DFT results

| Crystal | Case | Theory | Remark | Result |
|---|---|---|---|---|
| gaseous TaF5 | 10 Pa in 100 Pa of N2 | unimolecular rate theory on ωB97M(2)//PBE0-D3(BJ) | the same calculation in ωB97M-V missed its lab check on main-group rates; faster routes may be missing | log10(k_max / s⁻¹) for total one-step unimolecular decomposition at 100 °C, with k_max an upper bound -64.9; log10(k_max / s⁻¹) for total one-step unimolecular decomposition at 200 °C, with k_max an upper bound -45.9; log10(k_max / s⁻¹) for total one-step unimolecular decomposition at 300 °C, with k_max an upper bound -34.7; log10(k_max / s⁻¹) for total one-step unimolecular decomposition at 400 °C, with k_max an upper bound -26.9 |
| gaseous PhEt | 10 Pa in 100 Pa of N2, PhEt: ethylbenzene | unimolecular rate theory on CCSD(T)//PBE0-D3(BJ) | the same calculation in ωB97M-V missed its lab check on main-group rates; faster routes may be missing | log10(k_max / s⁻¹) for total one-step unimolecular decomposition at 100 °C, with k_max an upper bound -26.9; log10(k_max / s⁻¹) for total one-step unimolecular decomposition at 200 °C, with k_max an upper bound -17.2; log10(k_max / s⁻¹) for total one-step unimolecular decomposition at 300 °C, with k_max an upper bound -10.9; log10(k_max / s⁻¹) for total one-step unimolecular decomposition at 400 °C, with k_max an upper bound -6.5; minimum possible temperature for the overall single-step unimolecular decomposition rate to reach 0.01 s⁻¹ 545 °C |
| gaseous CH3CHCHN(CH3)CH3 | 10 Pa in 100 Pa of N2 | unimolecular rate theory on CCSD(T)//PBE0-D3(BJ) | the same calculation in ωB97M-V missed its lab check on main-group rates; faster routes may be missing | log10(k_max / s⁻¹) for total one-step unimolecular decomposition at 100 °C, with k_max an upper bound -19.4; log10(k_max / s⁻¹) for total one-step unimolecular decomposition at 200 °C, with k_max an upper bound -11.3; log10(k_max / s⁻¹) for total one-step unimolecular decomposition at 300 °C, with k_max an upper bound -6.1; log10(k_max / s⁻¹) for total one-step unimolecular decomposition at 400 °C, with k_max an upper bound -2.4; minimum possible temperature for the overall single-step unimolecular decomposition rate to reach 0.01 s⁻¹ 410 °C |
| gaseous HfCl4 | 10 Pa in 100 Pa of N2 | unimolecular rate theory on CCSD(T)//PBE0-D3(BJ) | the same calculation in ωB97M-V missed its lab check on main-group rates | log10(k_max / s⁻¹) for total one-step unimolecular decomposition at 100 °C, with k_max an upper bound -52.8; log10(k_max / s⁻¹) for total one-step unimolecular decomposition at 200 °C, with k_max an upper bound -38.0; log10(k_max / s⁻¹) for total one-step unimolecular decomposition at 300 °C, with k_max an upper bound -28.5; log10(k_max / s⁻¹) for total one-step unimolecular decomposition at 400 °C, with k_max an upper bound -22.0 |